DFT results

Calculations on the gas-phase silylation MnCp2 + SiH4 → Mn(SiH3)Cp + CpH with r2SCAN-D4//ωB97X-D3(BJ) (remark: not checked against measurements; a ground state's spin is unsure) yield an activation enthalpy at 298 K (from separated reactants, sextet path) of 106.9 kJ/mol.

Calculations on an In atom (bonded to 5 O; 3.72 Å from the defect) at an O vacancy with one H 2.3 Å away (charge -1; as H on metal; the missing O was bonded to 1 In and 2 Ga; the metals nearest to the vacant site are Ga at 1.5 Å, Zn at 1.6 Å, Zn at 2.3 Å, Ga at 2.5 Å and Ga at 3.0 Å) in InGaZnO4 with an amorphous structure with HSE06 on r2SCAN geometries (remark: such values missed their lab check, which had only other elements; a learned potential made the glass; metals trap two of the electrons, and in HSE06 such forms are almost never as stable as charge +1) yield a ¹¹⁵In quadrupolar coupling constant C_Q of 293 MHz.

Calculations on N-decorated Σ3 (111)[1-10] STGB of BCC W (interstitial impurity, 1.44 impurity atoms per nm²) with r2SCAN yield a smallest distance between an nitrogen atom and any tungsten atom of 2.13 angstrom, a Bader charge on the nitrogen solute of -1.59 e and an additional expansion perpendicular to the boundary plane vs. the clean boundary of 0.01 angstrom.

With r2SCAN, we obtain for an O atom (bonded to 4 Ga; 2.93 Å from the defect) at an O vacancy (charge 0; the missing O was bonded to 3 Ga; nearest metals Ga at 1.2 Å, Ga at 1.7 Å, Ga at 2.6 Å, Ga at 3.1 Å and Ga at 3.1 Å) in amorphous Ga-Zn oxide (Ga:Zn = 5:1) (remark: not checked against measurements; a learned potential made the glass; includes a lasting rearrangement of the glass; with the core hole its sign may differ) an initial-state contribution to the O 1s binding energy shift from the average over O atoms in the defect-free film of 0.72 eV and an O 1s binding energy shift without final-state effects, relative to the same atom in the absence of the defect of -0.19 eV.

Calculations on C on Si's site next to interstitial H in α-quartz SiO2 [P3221] (net spin 0 μB at charge +1 and 1 μB at charge 0, in a metastable form at charge +1) with r2SCAN (remark: it has rearranged away from the named sites; one charge is never the lowest (negative U); such values missed their lab check) yield a lattice relaxation energy in charge state +1, starting from the relaxed structure of charge state 0 of 2.67 eV and a lattice relaxation energy in charge state 0, starting from the relaxed structure of charge state +1 of 2.00 eV.

Calculations on the splitting of the Si–Si linkage of SiH3-SiH3 (a cluster representing silicon) by HF dissolved in water (no extra explicit H2O, [etchant] = 1 M, direct route, no adduct) with LC-ωPBE-D3(BJ)/SMD//B3LYP-D4 (remark: this method missed its lab check; the change with temperature is unreliable) yield a decadic logarithm of the Eyring–Polanyi rate per bond in s⁻¹ at 80 °C with etchant at 1 mol dm⁻³ of -16.0.

With PBEsol, we obtain for the clean RuO2(110) surface with an adsorbed Ag_4 cluster (minimum-energy piled-up or vertical arrangement) (remark: the slab's magnetism may be an artefact) a smallest Ag-Ag separation within the cluster of 2.63 angstrom, a distance to the nearest surface O atom of 2.12 angstrom, a sum of the Bader charges of the cluster atoms of 1.01 e, a sum of the Hirshfeld spin moments of the cluster atoms of 0.0 Bohr magnetons and a cluster–support adhesion energy, E_adh (gas-phase cluster fixed in the adsorbed geometry as reference, positive for binding) of 4.65 eV.

Calculations on the dissociation step C2(a) → 2 C(a) on RuAl(110) with an outermost layer of Al and Ru atoms with r2SCAN+rVV10//rev-vdW-DF2 (remark: not checked against measurements; the slab's lower magnetic state isn't used) yield a ΔE_r (each adsorbed species calculated separately) of -0.88 eV.